{"compound": "otherwise hydrogen-terminated Si(110) surface", "system": "band of the Si-H stretch of SiH bonded to three Si (the higher in wavenumber of 2 such; 3 modes per cell) at the reacting site after the step GaCl3(g) → GaCl2* + Cl* (at two bonded surface atoms (bare Si and bare Si)), 1.3 nm² cell", "method": "DFT (PBEsol)", "remark": "not checked against measurements; the product may have lower forms", "infrared intensity per cell for polarization perpendicular to the surface [km/mol]": 8.0}
{"compound": "alpha-cristobalite SiO2 (101) surface carrying 4.9 × 10¹⁴ single silanols/cm²", "system": "band of the rock of CH3 bonded to N (mixed with the antisymmetric deformation of CH3 bonded to N; the 2nd highest in wavenumber of 4 such; one mode per cell) at the reacting site after the step O-H* + SiMe2(NMe2)2 → O-SiMe(NMe2)2* + CH4, 1.6 nm² cell", "method": "DFT (PBEsol)", "remark": "not checked against measurements; the product may have lower forms; rough, from few k-points", "per-cell infrared absorption intensity summed over x and y in the surface plane [km/mol]": 49}
{"compound": "amorphous Si3N4 with 4.3 NH2 and 4.3 NH per nm²", "system": "band of the antisymmetric N-C stretch of CH3 bonded to N (mixed with the rock of CH3 bonded to N; the lower in wavenumber of 2 such; one mode per cell) at the reacting site after the step N-H* + Hf(NMe2)4 → N-Hf(NMe2)3* + HNMe2, 1.2 nm² cell", "method": "DFT (PBEsol)", "remark": "not checked against measurements; one small patch, and a learned potential made the glass; the product may have lower forms", "infrared intensity per cell for polarization perpendicular to the surface [km/mol]": 3.2}
{"compound": "(0001)-oriented α-Al2O3 with a hydroxylated surface (15.3 bridging OH sites/nm²)", "system": "band of the O-H stretch of OH bonded to two Al (2 modes per cell) at the reacting site after the step O-SiMe3* + ZnEt2 → O-ZnEt* + SiMe3Et (earlier: SiMe3(NMe2) binds at O-H and loses NMe2 as HNMe2), 1.4 nm² cell", "method": "DFT (PBEsol)", "remark": "not checked against measurements; another conformer than in r2SCAN+rVV10; the product may have lower forms", "infrared intensity per cell for polarization perpendicular to the surface [km/mol]": 21}
{"compound": "bare (111)-oriented Ir", "system": "band of the rock of CH3 bonded to Si (the 3rd highest in wavenumber of 3 such; one mode per cell) at the reacting site after the step SiMe3* → SiMe2* + Me* (earlier: SiMe3(NMe2) dissociates at its bond to NMe2), 1.0 nm² cell", "method": "r2SCAN+rVV10", "remark": "not checked against measurements; the product may have lower forms", "infrared intensity per cell for polarization perpendicular to the surface [km/mol]": 0.0}
{"compound": "bare (0001)-oriented Ru", "system": "band of the symmetric Ru-F stretch of F bonded to three Ru (3 modes per cell) at the reacting site after the step WF4* → WF3* + F* (earlier: WF6 dissociates at its bond to F, then the fragment gives F to the face), 1.0 nm² cell", "method": "rev-vdW-DF2", "remark": "not checked against measurements; the product may have lower forms", "infrared intensity per cell for polarization perpendicular to the surface [km/mol]": 14}
{"compound": "clean (100) face of germanium with p(2×2)-ordered buckled dimers", "system": "band of the rock of CH3 bonded to C (mixed with the N-C stretch of CH2 bonded to C and N; C-C stretch of CH3 bonded to C; the 2nd highest in wavenumber of 3 such; one mode per cell) at the reacting site after the step Hf(NEtMe)4 → Hf(NEtMe)3* + NEtMe*, 1.3 nm² cell", "method": "DFT (PBEsol)", "remark": "not checked against measurements; another conformer than in r2SCAN+rVV10; the product may have lower forms; rough, from few k-points", "per-cell infrared absorption intensity summed over x and y in the surface plane [km/mol]": 9.5}
{"compound": "clean GaN(10-10)", "system": "band of the antisymmetric deformation of CH3 bonded to N (mixed with the umbrella of CH3 bonded to N; 17 modes per cell) at the reacting site after the step Hf(NMe2)4 → Hf(NMe2)3* + NMe2*, 1.0 nm² cell", "method": "DFT (PBEsol)", "remark": "not checked against measurements; the product may have lower forms; rough, from few k-points", "per-cell infrared absorption intensity summed over x and y in the surface plane [km/mol]": 240}
{"compound": "bare (110)-oriented Mo", "system": "band of the rock of CH3 bonded to Si (mixed with the rock of CH3 bonded to Mo and Si; the higher in wavenumber of 2 such; one mode per cell) at the reacting site after the step SiHMe3 → SiMe3* + H*, 1.1 nm² cell", "method": "rev-vdW-DF2", "remark": "not checked against measurements; the product may have lower forms", "infrared intensity per cell for polarization perpendicular to the surface [km/mol]": 0.0}
{"compound": "amorphous InGaZnO4 with 6.9 OH per nm²", "system": "band of the rock of CH3 bonded to Ga (the higher in wavenumber of 2 such; 2 modes per cell) at the reacting site before the step O-GaMe2* + H2O → O-GaMe(OH)* + CH4 (earlier: GaMe3 binds at O-H and loses Me as CH4), 1.2 nm² cell", "method": "DFT (PBEsol)", "remark": "not checked against measurements; one small patch, and a learned potential made the glass; noisy force constants", "infrared intensity per cell for polarization perpendicular to the surface [km/mol]": 24}
{"compound": "bare (111)-oriented Rh", "system": "band of the antisymmetric C-H stretch of CH3 bonded to Al and Rh (2 modes per cell) at the reacting site after the step AlMe3 → AlMe2* + Me*, 1.0 nm² cell", "method": "rev-vdW-DF2", "remark": "not checked against measurements; the product may have lower forms", "infrared intensity per cell for polarization perpendicular to the surface [km/mol]": 2.6}
{"compound": "zinc-blende ZnS(110), with one H2S for each top Zn, a third of them split into SH and H", "system": "band of the S-H stretch of weakly hydrogen-bonded SH bonded to three Zn (one mode per cell) at the reacting site after the step S-H* + HfCl4 → S-HfCl3* + HCl, 1.2 nm² cell", "method": "DFT (PBEsol)", "remark": "not checked against measurements; the product may have lower forms", "infrared intensity per cell for polarization perpendicular to the surface [km/mol]": 23}
{"compound": "hydroxylated (-111)-oriented monoclinic HfO2 surface with 2.3 × 10¹⁴ terminal and 2.3 × 10¹⁴ bridging OH per cm²", "system": "band of the O-H stretch of hydrogen-bonded OH bonded to two Hf (one mode per cell) at the reacting site before the step O-H* + AlMe3 → O-AlMe2* + CH4, 1.3 nm² cell", "method": "r2SCAN+rVV10", "remark": "not checked against measurements", "infrared intensity per cell for polarization perpendicular to the surface [km/mol]": 38}